DFT results

compound  space group  case  theory  result
Zr$_{3}$TiS$_{8}$  R-3m, no. 166  sheet, 3L  rVV10  theoretical bandgap energy 0.61 eV
Sc4VFe3O12  P-1  -  HSE  magnetization M 0.75 μB per atom